Simulation summary

clean RuAl(110) surface, surface Ru atom (bonded to 6 Al and 4 Ru, and to O of the adsorbate; level with the adsorbate-free surface's top heavy atom) beside intact adsorbed Si(OEt)4, coverage = 1.00/nm2
functional: r2SCAN ΔSCF on r2SCAN+rVV10 geometries
remark: its lab check passed, but had no case like this; its calibration, in a metal, may not carry over; at best metastable, as a reacted form is lower
EB(Ru 3d5/2) (EF = 0, calibrated to one experimental line): 278.71 eV

Ru(0001) with one hcp-bound O atom per four top-layer Ru atoms (2×2 periodicity), surface Ru atom (bonded to O and 9 Ru, and to S of the adsorbate; 1.1 Å below the adsorbate-free surface's top heavy atom; one of 2 alike) beside reacted SOCl2 (split into OS (on Ru) and 2 × Cl (on Ru)), coverage = 0.99/nm2
functional: PBEsol ΔSCF on r2SCAN+rVV10 geometries
remark: other products may be lower
EB(Ru 3d5/2) (EF = 0, calibrated to one experimental line): 280.08 eV
ΔBE(Ru 3d5/2) vs. the substrate peak: 0.08 eV